DFT results

PET-OMat-S (machine-learned potential) run on Al₂MnS₂Se₂ (P1) finished: highest zone-center phonon frequency of the computed cell = 406.7 cm^-1
HISS run on Ga₃Hf₂Zr (Cmmm), +0.75% biaxial strain parallel to (001) finished: cell volume per atom = 18.4 Å³/atom